Simulation summary

Task: estimate the DFT (PBEsol) result for bromine substituting for sulfur (Br<sub>S</sub>) in ordered NaAlS<sub>0.5</sub>Se<sub>1.5</sub> (#5) (on 1 of 6 sublattice sites).
Answer: computed widest gap near the Fermi level 2.410 eV and computed gap between filled and empty levels 0.000 eV

Q: What does WC give for Nb substituting for Sn in Ba3MnSn2O9 (P-3m1) (1 in 4)?
A: The computed widest gap near the Fermi level is 0.626 eV and the computed gap between filled and empty levels is 0.000 eV.

Q: What does DFT (PBEsol) give for a neutral oxygen vacancy defect (Vac<sub>O</sub>) (site 4 of 8) in Cd<sub>3</sub>Ga<sub>2</sub>HfO<sub>8</sub> (#8) (simulation box of 28 atoms)?
A: The computed widest gap near the Fermi level is 1.501 eV and the computed gap between filled and empty levels is 1.501 eV.

Task: estimate the hybrid DFT (HSE06) result for bismuth substituting for tellurium (Bi<sub>Te</sub>) in SrYCuSeTe<sub>2</sub> (#63) (on 1 of 12 sublattice sites) (remark: doubtful: the run may have ended in a false, metastable or unconverged electronic or spin state).
Answer: computed widest gap near the Fermi level 0.777 eV and computed gap between filled and empty levels 0.000 eV

Task: estimate the DFT-LDA result for tin substituting for lead (Sn<sub>Pb</sub>) in PbClBr (#62) (on 1 of 8 sublattice sites).
Answer: computed widest gap near the Fermi level 2.860 eV and computed gap between filled and empty levels 2.860 eV

Task: estimate the RS-DDH result for a neutral Ca vacancy in CsRbCa2Bi2 (P4mm) (24-atom cell).
Answer: computed widest gap near the Fermi level 0.498 eV, net spin moment of the cell 2 μB and largest spin moment on one atom 0.282 μB

Task: estimate the hybrid DFT (HSE06) result for sulfur substituting for arsenic (S<sub>As</sub>) (next to 3 Au and 6 Ca) in CaAuAs (#157) (on 1 of 9 sublattice sites).
Answer: computed widest gap near the Fermi level 0.431 eV and computed gap between filled and empty levels 0.000 eV

Task: estimate the HSE06+D3(BJ) result for bismuth substituting for tellurium (Bi<sub>Te</sub>) (site 2 of 3) in ordered W<sub>0.25</sub>Mo<sub>0.75</sub>Se<sub>1.25</sub>Te<sub>0.75</sub> (#6) (on 1 of 6 sublattice sites).
Answer: computed widest gap near the Fermi level 0.667 eV and computed gap between filled and empty levels 0.000 eV

Q: What does vdW-DF-cx give for AgAlSSe (I212121)?
A: The computed widest gap near the Fermi level is 1.708 eV and the computed gap between filled and empty levels is 1.708 eV.

Q: What does hybrid DFT (HSE06) give for a neutral selenium vacancy defect (Vac<sub>Se</sub>) (site 1 of 3) in ZnGa<sub>2</sub>SSe<sub>3</sub> (#1) (simulation box of 35 atoms)?
A: The computed widest gap near the Fermi level is 2.609 eV and the computed gap between filled and empty levels is 2.609 eV.

Task: estimate the HSEsol result for copper substituting for tantalum (Cu<sub>Ta</sub>) in cubic double perovskite strontium aluminum tantalate (on 1 of 4 sublattice sites).
Answer: computed widest gap near the Fermi level 3.913 eV and computed gap between filled and empty levels 1.197 eV

Task: estimate the hybrid DFT (HSE06) result for boron substituting for germanium (B<sub>Ge</sub>) in thortveitite-type scandium pyrogermanate (#12) (on 1 of 6 sublattice sites).
Answer: computed widest gap near the Fermi level 3.336 eV, computed gap between filled and empty levels 2.677 eV, net spin moment of the cell 1 μB and largest spin moment on one atom 0.618 μB

Task: estimate the DFT (PBEsol) result for Cl substituting for O in K2RuO2F4 (C2/m) (1 in 8) (remark: doubtful).
Answer: computed widest gap near the Fermi level 0.561 eV

Task: estimate the optPBE-vdW result for Ba<sub>2</sub>RuO<sub>2</sub>Se<sub>2</sub> (#12).
Answer: computed widest gap near the Fermi level 0.673 eV and computed gap between filled and empty levels 0.673 eV

Q: What does hybrid DFT (HSE06) give for phosphorus substituting for sulfur (P<sub>S</sub>) (site 2 of 3) in ordered CdS<sub>0.6</sub>Te<sub>0.4</sub> (#8) (on 1 of 9 sublattice sites) (remark: doubtful)?
A: The computed widest gap near the Fermi level is 1.119 eV and the largest spin moment on one atom is 0.076 μB.
Experiment gives CdS0.6Te0.4 (alloy) an optical gap of 1.54 eV (film, direct allowed transition, Tauc plot).

Task: estimate the hybrid DFT (HSE06) result for germanium substituting for aluminum (Ge<sub>Al</sub>) in scandium aluminate perovskite (#62) (x_Ge = 25%).
Answer: computed widest gap near the Fermi level 4.008 eV, computed gap between filled and empty levels 0.825 eV, net spin moment of the cell 1 μB and largest spin moment on one atom 0.303 μB